First-principles data

We ran r2SCAN+rVV10 on a top Fe atom (originally bonded to 5 F) carrying 2 Cl (the surface has 2 F fewer) on FeF$_{3}$(01-12) slab at its fivefold-coordinated site (cell area 1.33 nm²) (remark: a state may be metastable) and found that its Bader net atomic charge (NAC) of Fe is 1.97 e, its sum of the Bader charges of the ligands is -1.05 e, its distance the Fe atom is displaced outwards is 0.18 angstrom, its shortest bond length between the Fe atom and the surface is 1.89 angstrom and its number of remaining Fe–surface bonds is 4. When an iron dopant on a magnesium site ($\mathrm{Fe_{Mg}}$) in ordered Mg$_{0.25}$Zn$_{0.75}$Se (space group P-43m) (chemically ordered alloy) is calculated with r2SCAN, the Q$_{Bader}$(Fe), q = +1 is 1.14 e, the Q$_{Bader}$(Fe), q = 0 is 0.98 e and the Q$_{Bader}$(Fe), q = -1 is 0.63 e. When an iron dopant on a zinc site ($\mathrm{Fe_{Zn}}$) in ordered Mg$_{0.125}$Zn$_{0.875}$Se (space group F-43m) (ordered alloy, 24g, Se×4 at 2.46 Å on average) is calculated with r2SCAN, the Q$_{Bader}$(Fe), q = +1 is 1.14 e and the Q$_{Bader}$(Fe), q = 0 is 0.98 e.